Calculated properties

1. tetragonal Na2Hf2Sb2O [I4/mmm]: r²SCAN ΔEf -1.3 eV atom⁻¹